Relaxed structures from a DFT study of the etch step HF(g) → F (on 1 Cu) + H (on 1 O), with the surface's Cu-Cu, Cu-Cu and Cu-Cu formed, and Cu-Cu, Cu-Cu, Cu-Cu, Cu-Cu, Cu-Cu and Cu-Cu parted (HF splitting its H-F bond, starting over Cu and O) on bare Cu2O(111)

They can include metastable forms, forms that only their symmetry keeps from distorting, and reference structures, such as a clean host or a free molecule. Many lattices were held, and may come from another functional. Learned potentials proposed many of the starting structures, and made any amorphous part.

A slab (64 Cu, 1 F, 1 H and 32 O atoms), relaxed in r2SCAN+rVV10 with the first 48 atoms held:
98
Lattice="11.9648 0 0 -5.9824 10.3618 0 0 0 25" pbc="T T F"
O 3.5 1.739 6
O 9.482 1.739 6
O 0.509 6.92 6
O 6.491 6.92 6
Cu -1.04 2.603 6.627
Cu 4.942 2.603 6.627
Cu -4.031 7.784 6.627
Cu 1.951 7.784 6.627
Cu 3.378 0.077 6.687
Cu 9.361 0.077 6.687
Cu 2.124 2.662 6.716
Cu 8.107 2.662 6.716
Cu 0.387 5.258 6.687
Cu 6.369 5.258 6.687
Cu -0.867 7.843 6.716
Cu 5.116 7.843 6.716
O 0.505 3.472 7.111
O 6.487 3.472 7.111
O -2.486 8.653 7.111
O 3.496 8.653 7.111
Cu -2.011 4.684 7.224
Cu 3.971 4.684 7.224
Cu -5.002 9.865 7.224
Cu 0.98 9.865 7.224
O -0.15 0.395 8.472
O 5.833 0.395 8.472
O -3.141 5.576 8.472
O 2.841 5.576 8.472
Cu 0.05 3.676 8.914
Cu 6.032 3.676 8.914
Cu -2.941 8.857 8.914
Cu 3.041 8.857 8.914
Cu 1.334 1.229 9.211
Cu 4.325 1.218 9.158
Cu 7.316 1.229 9.211
Cu 10.307 1.218 9.158
Cu -1.658 6.41 9.211
Cu 1.334 6.399 9.158
Cu 4.325 6.41 9.211
Cu 7.316 6.399 9.158
Cu 2.772 3.872 9.252
Cu 8.754 3.872 9.252
Cu -0.219 9.053 9.252
Cu 5.763 9.053 9.252
O 2.842 2.11 9.836
O 8.824 2.11 9.836
O -0.149 7.291 9.836
O 5.833 7.291 9.836
O -0.183 3.726 10.75
O 5.681 3.846 10.736
O -3.246 8.943 10.744
O 2.685 9.098 10.727
Cu 7.266 4.65 11.301
Cu 1.262 4.75 11.307
Cu -1.736 9.909 11.257
Cu -1.675 4.559 11.45
Cu 4.212 4.777 11.384
Cu -3.184 7.206 11.384
Cu 2.691 7.391 11.438
Cu 1.22 9.979 11.431
Cu -0.192 2.016 11.463
Cu 5.681 2.143 11.473
Cu -4.734 9.773 11.46
Cu 4.209 9.876 11.463
Cu 2.786 1.824 11.662
Cu 8.7 2.19 11.664
Cu -0.284 7.033 11.66
Cu 5.631 7.223 11.663
O 8.799 5.47 12.02
O 11.746 0.293 12.147
O 5.692 0.413 12.121
O 2.718 5.663 12.054
O 2.809 1.415 13.482
O 8.561 2.292 13.496
Cu 2.489 4.41 13.46
O -0.36 6.711 13.492
O 5.364 7.17 13.492
Cu -0.825 9.609 13.511
Cu 7.771 5.485 13.611
Cu 3.861 8.251 13.629
Cu 8.523 0.442 13.67
Cu 11.186 0.101 13.89
Cu 4.125 2.643 13.908
Cu 10.301 2.798 13.855
Cu 6.964 3.129 13.878
Cu -0.049 4.936 13.909
Cu 5.374 5.382 13.941
Cu 0.936 7.914 13.931
Cu 1.333 2.39 13.992
Cu -1.919 7.556 14.018
Cu 7.027 7.789 13.986
Cu -3.227 10.004 13.979
O 2.302 9.06 14.428
O -0.087 3.279 14.606
O 5.404 3.704 14.588
O -3.383 8.355 14.69
H 2.603 9.17 15.348
F 4.523 10.085 15.507

A slab (64 Cu, 1 F, 1 H and 32 O atoms), relaxed in r2SCAN+rVV10 with the first 48 atoms held:
98
Lattice="11.9648 0 0 -5.9824 10.3618 0 0 0 25" pbc="T T F"
O 3.5 1.739 6
O 9.482 1.739 6
O 0.509 6.92 6
O 6.491 6.92 6
Cu -1.04 2.603 6.627
Cu 4.942 2.603 6.627
Cu -4.031 7.784 6.627
Cu 1.951 7.784 6.627
Cu 3.378 0.077 6.687
Cu 9.361 0.077 6.687
Cu 2.124 2.662 6.716
Cu 8.107 2.662 6.716
Cu 0.387 5.258 6.687
Cu 6.369 5.258 6.687
Cu -0.867 7.843 6.716
Cu 5.116 7.843 6.716
O 0.505 3.472 7.111
O 6.487 3.472 7.111
O -2.486 8.653 7.111
O 3.496 8.653 7.111
Cu -2.011 4.684 7.224
Cu 3.971 4.684 7.224
Cu -5.002 9.865 7.224
Cu 0.98 9.865 7.224
O -0.15 0.395 8.472
O 5.833 0.395 8.472
O -3.141 5.576 8.472
O 2.841 5.576 8.472
Cu 0.05 3.676 8.914
Cu 6.032 3.676 8.914
Cu -2.941 8.857 8.914
Cu 3.041 8.857 8.914
Cu 1.334 1.229 9.211
Cu 4.325 1.218 9.158
Cu 7.316 1.229 9.211
Cu 10.307 1.218 9.158
Cu -1.658 6.41 9.211
Cu 1.334 6.399 9.158
Cu 4.325 6.41 9.211
Cu 7.316 6.399 9.158
Cu 2.772 3.872 9.252
Cu 8.754 3.872 9.252
Cu -0.219 9.053 9.252
Cu 5.763 9.053 9.252
O 2.842 2.11 9.836
O 8.824 2.11 9.836
O -0.149 7.291 9.836
O 5.833 7.291 9.836
O -0.248 3.778 10.744
O 5.78 3.8 10.742
O 2.707 8.946 10.731
O -3.266 9.027 10.743
Cu -1.73 4.731 11.307
Cu 1.297 4.664 11.284
Cu 1.231 9.93 11.278
Cu -0.275 2.061 11.442
Cu 7.256 4.738 11.377
Cu 2.767 7.229 11.436
Cu 4.211 9.765 11.437
Cu -1.783 9.899 11.425
Cu 5.761 2.087 11.461
Cu 4.291 4.641 11.466
Cu -3.223 7.319 11.46
Cu -4.764 9.866 11.466
Cu 8.748 1.799 11.668
Cu 2.764 2.109 11.668
Cu -0.27 7.008 11.667
Cu 5.769 7.163 11.663
O 11.639 0.336 12.117
O 5.707 0.354 12.102
O 2.77 5.497 12.085
O -3.2 5.586 12.075
Cu 8.922 4.219 13.382
Cu 0.09 9.351 13.36
O 8.652 1.298 13.473
O 2.718 2.104 13.512
O -0.446 6.511 13.473
O 5.793 7.049 13.495
Cu 2.741 0.249 13.631
Cu -4.646 8.089 13.641
Cu 1.987 4.83 13.683
Cu 7.281 2.486 13.829
Cu 4.349 2.932 13.762
Cu 5.923 5.229 13.756
Cu 0.101 0.036 13.88
Cu -1.715 7.74 13.916
Cu 4.109 7.698 13.857
Cu 2.507 9.871 13.92
Cu 1.112 7.334 14.024
Cu 10.102 2.26 14.085
Cu 1.069 2.645 14.121
Cu -0.483 4.766 14.072
O 5.937 3.538 14.372
O -3.081 8.878 14.428
O 2.551 8.206 14.619
O -0.502 3.143 14.857
H -3.373 9.015 15.347
F -5.277 9.985 15.515

A slab (64 Cu, 1 F, 1 H and 32 O atoms), relaxed in r2SCAN+rVV10 with the first 48 atoms held:
98
Lattice="11.9648 0 0 -5.9824 10.3618 0 0 0 25" pbc="T T F"
O 3.5 1.739 6
O 9.482 1.739 6
O 0.509 6.92 6
O 6.491 6.92 6
Cu -1.04 2.603 6.627
Cu 4.942 2.603 6.627
Cu -4.031 7.784 6.627
Cu 1.951 7.784 6.627
Cu 3.378 0.077 6.687
Cu 9.361 0.077 6.687
Cu 2.124 2.662 6.716
Cu 8.107 2.662 6.716
Cu 0.387 5.258 6.687
Cu 6.369 5.258 6.687
Cu -0.867 7.843 6.716
Cu 5.116 7.843 6.716
O 0.505 3.472 7.111
O 6.487 3.472 7.111
O -2.486 8.653 7.111
O 3.496 8.653 7.111
Cu -2.011 4.684 7.224
Cu 3.971 4.684 7.224
Cu -5.002 9.865 7.224
Cu 0.98 9.865 7.224
O -0.15 0.395 8.472
O 5.833 0.395 8.472
O -3.141 5.576 8.472
O 2.841 5.576 8.472
Cu 0.05 3.676 8.914
Cu 6.032 3.676 8.914
Cu -2.941 8.857 8.914
Cu 3.041 8.857 8.914
Cu 1.334 1.229 9.211
Cu 4.325 1.218 9.158
Cu 7.316 1.229 9.211
Cu 10.307 1.218 9.158
Cu -1.658 6.41 9.211
Cu 1.334 6.399 9.158
Cu 4.325 6.41 9.211
Cu 7.316 6.399 9.158
Cu 2.772 3.872 9.252
Cu 8.754 3.872 9.252
Cu -0.219 9.053 9.252
Cu 5.763 9.053 9.252
O 2.842 2.11 9.836
O 8.824 2.11 9.836
O -0.149 7.291 9.836
O 5.833 7.291 9.836
O -0.249 3.755 10.742
O 5.699 3.803 10.736
O -3.215 8.973 10.739
O 2.755 8.975 10.748
Cu -1.758 4.678 11.292
Cu 1.258 4.702 11.279
Cu -1.716 9.934 11.278
Cu -0.212 2.038 11.442
Cu 4.231 4.707 11.434
Cu 7.207 4.654 11.429
Cu -3.213 7.257 11.449
Cu 1.285 9.873 11.414
Cu 5.744 2.089 11.451
Cu 2.745 7.265 11.459
Cu -4.704 9.796 11.458
Cu 4.266 9.801 11.469
Cu 2.784 1.853 11.669
Cu 8.758 1.987 11.672
Cu -0.231 6.957 11.657
Cu 5.818 7.176 11.662
O 11.768 0.317 12.132
O 5.775 0.355 12.093
O 2.714 5.547 12.114
O 8.728 5.517 12.064
Cu -0.535 9.339 13.349
Cu 2.363 4.238 13.44
O -0.24 6.382 13.444
O 2.813 1.441 13.49
O 8.665 1.799 13.513
O 5.775 7.084 13.491
Cu 9.192 4.455 13.562
Cu 4.166 7.995 13.633
Cu 2.646 10.316 13.69
Cu 4.215 2.607 13.803
Cu 7.152 2.82 13.778
Cu 5.693 5.266 13.75
Cu 1.09 7.537 13.929
Cu 7.416 7.811 13.872
Cu -2.978 10.019 13.925
Cu 5.347 10.314 13.881
Cu -0.195 4.631 14.038
Cu -1.675 7.388 14.004
Cu 1.28 2.248 14.109
Cu 10.275 2.423 14.148
O 5.622 3.578 14.359
O 2.529 8.571 14.465
O -3.017 8.369 14.646
O -0.151 3.026 14.866
H 2.768 8.702 15.397
F 4.7 9.872 15.495
